Simulation summary

With transition-state theory on HSE06-D3(BJ)//r2SCAN+rVV10, we obtain for the reaction C5H15N2Si* + H* → CH4 + C4H12N2Si* at a full inhibitor layer of tris(dimethylamino)(methyl)silane (bound by SiMe(NMe2)3 + H* → SiC5H15N2* + C2H7N; 1.8 per nm²) on a-Al2O3 with an OH site density of 7.2 sites/nm² (1.11 nm² supercell) (remark: r2SCAN+rVV10 missed its lab check on layers' densities and losses; one patch of a glass that a learned potential made; the slab has a lower form; with estimated vibrations) a log10(k_f/s⁻¹) at 250 °C of -1.9.
With transition-state theory on optB88-vdW//r2SCAN+rVV10, we obtain for the reaction C4H10O3P* → C4H9* + HO3P* at a full inhibitor layer of butylphosphonic acid (bound by BuPO3H2 → PC4H10O3* + ½ H2; 5.9 per nm²) on bare Mo(110) (1.54 nm² cell) (remark: r2SCAN+rVV10 missed its lab check on layers' densities and losses; a lower path may exist; a structure isn't fully relaxed; other bonds change too; with estimated vibrations) a log10(k_f/s⁻¹) at 250 °C of -35.7.
Calculations on the reaction C2H5S* → C2H4 + S* + H* at a full inhibitor layer of ethanethiol (bound by EtSH + OH* → C2H5S* + H2O; 3.3 per nm²) on a-HfO2 with an OH site density of 6.7 sites/nm² (1.19 nm² supercell) with transition-state theory on optB88-vdW//r2SCAN+rVV10 (remark: r2SCAN+rVV10 missed its lab check on layers' densities and losses; one patch of a glass that a learned potential made; the reference surface relaxed to a lower form; with estimated vibrations) yield a log10(k_f/s⁻¹) at 250 °C of -5.1.